Calculated properties

## Sn4Sb3AsS2Te8 (space group Cm)
r²SCAN+rVV10 results
remark: doubtful: it includes the strain energy of another functional's geometry
energy of mixing from Sn2Sb2STe4 and Sn2As2STe4 in the P-3m1 structure: 2.752 meV/atom